First-principles data

| crystal | theory | remark | log10 of the high-pressure rate constant in s⁻¹ (200 °C) | log10 of the high-pressure rate constant in s⁻¹ (300 °C) | log10 of the high-pressure rate constant in s⁻¹ (400 °C) |
|---|---|---|---|---|---|
| the gas-phase reaction Si(NEtMe)4 → Si(NHMe)(NEtMe)3 + C2H4 | transition-state theory on r²SCAN-D4//PBE0-D3(BJ) | not checked against measurements | -18.0 | -12.6 | -8.7 |